karrooite (MgO₅Ti₂) (No. 63), Ta-on-Ti substitution (Ta_Ti), site fraction 1/12
functional: DFT-PBEsol
computed largest E_g near the Fermi energy: 2.956 eV
computed E_LUMO − E_HOMO: 0.000 eV
lab value: undoped MgO5Ti2 (pseudobrookite, Cmcm): band gap = 3.4 eV

O₆SnSrTe (No. 149), Nb-on-Sn substitution (Nb_Sn), site fraction 1/6
functional: DFT-PBEsol
remark: doubtful: the moment doesn't fit the electron count, so bands are partly filled on this k-mesh
M_tot per cell: 0.777 Bohr magnetons
maximum local spin moment: 0.180 Bohr magnetons

Ti3Sn (Pm-3m), Mn substituting for Ti, 1 in 24
functional: r2SCAN+rVV10
maximum local spin moment: 3.933 Bohr magnetons

Ag₆Ca₂Zn (No. 164)
functional: MGGAC
remark: doubtful
N(E) within ~0.2 eV of E_F: 0.239 states/eV per atom